r2SCAN+rVV10 predicts that Ga4SbAs3 in P-43m has a mean linear thermal expansion (1000 K) of 7.1 ppm/K and a mean linear thermal expansion (1300 K) of 7.1 ppm/K. r2SCAN meta-GGA predicts that Ru7IrO16 in Immm has a mean linear thermal expansion (100 K) of 0.9 ppm/K, a mean linear thermal expansion (200 K) of 2.8 ppm/K, a mean linear thermal expansion (300 K) of 4.3 ppm/K, a mean linear thermal expansion (400 K) of 5.1 ppm/K, a mean linear thermal expansion (500 K) of 5.5 ppm/K and a mean linear thermal expansion (700 K) of 6.0 ppm/K. r2SCAN meta-GGA predicts that GeV4S8 in F-43m has a mean linear thermal expansion (1000 K) of 12.6 ppm/K and a mean linear thermal expansion (1300 K) of 12.6 ppm/K. r2SCAN meta-GGA predicts that MgZn3Se4 in P-43m has a mean linear thermal expansion (1000 K) of 8.2 ppm/K and a mean linear thermal expansion (1300 K) of 8.2 ppm/K. r2SCAN meta-GGA gives Ni3Sn4 in C2/m a mean linear thermal expansion (1000 K) of 14.6 ppm/K. r2SCAN meta-GGA gives Cr3AlB4 in Pmmm a mean linear thermal expansion (100 K) of 1.7 ppm/K, a mean linear thermal expansion (200 K) of 4.6 ppm/K, a mean linear thermal expansion (300 K) of 6.4 ppm/K, a mean linear thermal expansion (400 K) of 7.4 ppm/K, a mean linear thermal expansion (500 K) of 8.0 ppm/K and a mean linear thermal expansion (700 K) of 8.6 ppm/K. r2SCAN meta-GGA gives Al8SbAs7 in F-43m a mean linear thermal expansion (1000 K) of 5.7 ppm/K and a mean linear thermal expansion (1300 K) of 5.8 ppm/K. r2SCAN meta-GGA gives zinc-blende CdS in F-43m a mean linear thermal expansion (1000 K) of 4.9 ppm/K and a mean linear thermal expansion (1300 K) of 4.9 ppm/K. r2SCAN meta-GGA gives Zn2SeS in P-4m2 a mean linear thermal expansion (1000 K) of 8.5 ppm/K and a mean linear thermal expansion (1300 K) of 8.6 ppm/K. r2SCAN meta-GGA predicts that Mn3Al9Si in P63/mmc has a mean linear thermal expansion (100 K) of 5.3 ppm/K, a mean linear thermal expansion (200 K) of 10.3 ppm/K, a mean linear thermal expansion (300 K) of 11.9 ppm/K, a mean linear thermal expansion (400 K) of 12.6 ppm/K, a mean linear thermal expansion (500 K) of 12.9 ppm/K and a mean linear thermal expansion (700 K) of 13.2 ppm/K. r2SCAN meta-GGA gives Ho2Cu2In in P4/mbm a mean linear thermal expansion (1000 K) of 14.2 ppm/K. r2SCAN meta-GGA predicts that Mg2B24C in P-4n2 has a mean linear thermal expansion (100 K) of 0.6 ppm/K, a mean linear thermal expansion (200 K) of 2.2 ppm/K, a mean linear thermal expansion (300 K) of 4.1 ppm/K, a mean linear thermal expansion (400 K) of 5.5 ppm/K, a mean linear thermal expansion (500 K) of 6.4 ppm/K and a mean linear thermal expansion (700 K) of 7.4 ppm/K.